Task: estimate the r²SCAN result for tetragonal ordered AuGa0.5Al1.5 (space group #115).
Answer: color coordinate L* 65, a* (CIELAB colour) 28, CIE 1976 b* coordinate -13 and CIELAB chroma C* 31

Q: What does r²SCAN give for monoclinic LiGdC2N4 (space group #11)?
A: The hole effective mass m_h* at 9° from the (100) normal is 0.70 m_0, the hole mass along the b-axis is 1.2 m_0 and the hole eff. mass (9° from c) is 3.5 m_0.

Task: estimate the r²SCAN result for tetragonal VSrH2O (space group #140).
Answer: V quadrupolar coupling constant C_Q (absolute value) 5.85 MHz, frequency of the uppermost V NQR line 1.25 MHz, EFG V_zz (O) 3.77 ×10²¹ V/m², EFG asymmetry parameter η at the O site 0.00, O quadrupolar coupling constant C_Q (absolute value) 2.34 MHz and frequency of the uppermost O NQR line 0.701 MHz

Q: What does r²SCAN give for Sc3Se2 (space group R-3m)?
A: The Sc 3d partial density of states at the Fermi level per eV per Sc atom is 0.71 and the Se 4p partial density of states at the Fermi level per eV per Se atom is 0.043.

Q: What does r²SCAN give for tetragonal Sn4In3CaBa2 (space group #115)?
A: The bare Drude plasma energy is 3.69 eV, the lowest bare plasma energy over all polarisations is 3.43 eV, the lowest-energy plasmon is 10.75 eV, the −ε_1/ε_2 at 633 nm is 0.15, the total solar absorptance of an opaque surface is 42 % and the luminous transmittance of a 10 nm thick film is 26 %.

Task: estimate the r2SCAN+U result for triclinic VW3P6O24 (space group #1).
Answer: mean Bader charge on vanadium atoms 2.13 e, mean Bader charge on tungsten atoms 3.06 e, mean Bader charge on phosphorus atoms 3.92 e and mean Bader charge on oxygen atoms -1.45 e

Q: What does r2SCAN+rVV10 shifted to the HSE06 gap give for AgGa(IO3)4 (space group P-1)?
A: The direct absorption onset at α = 1 μm⁻¹ is 4.30 eV, the theoretical absorption threshold measured from the band-gap energy is 0.04 eV, the direct absorption onset at α = 10 μm⁻¹ is 4.72 eV, the α_direct at λ = 589 nm is 0.00 per μm and the ideal solar cell efficiency for a 0.5 μm thick absorber with direct absorption only is 0.0 %.

Task: estimate the r2SCAN+rVV10 result for orthorhombic CrO3 (space group #62).
Answer: energy offset between the first and second valence bands 0.00 eV